Computed values

| compound | method | calculated minimum vertical gap between the valence and conduction bands [eV] |
|---|---|---|
| kesterite SnZnAg₂Te₄ | HSE06 | 0.88 |